First-principles data

## Hf3FeCo2 (P-3m1)
TASK results
magnetic moment per atom: 0.3 μB/atom

## Co3Al2Se6 (R3)
HSE06 results
magnetic moment per atom: 0.8 μB/atom

## MnSe2 (R-3m)
r²SCAN+rVV10 results
magnetic moment per atom: 1.0 μB/atom
lab value: MnSe2 (P-3m1): saturation moment per atom 1.3 μB (monolayer, film, approximate, MBE-grown on GaSe-seeded GaAs)

## MgCoCuZn (Pmmm), on the lattice of MgRhCuZn
PBEsol results
magnetic moment per atom: 0.0 μB/atom

## CuAgIrBr6 (R3), -1.2% biaxial strain in the (0001) plane
LDA results
remark: doubtful: the smearing may have much effect on the result
magnetic moment per atom: 0.1 μB/atom

## BiGa2FeO6 (R3)
LDA results
remark: not the ground state
magnetic moment per atom: 0.5 μB/atom

## KReF6 (Fm-3m), +3% uniaxial strain along [110]
WC results
magnetic moment per atom: 0.2 μB/atom

## SnNi5 (P-62m)
PBEsol results
remark: doubtful
magnetic moment per atom: 0.1 μB/atom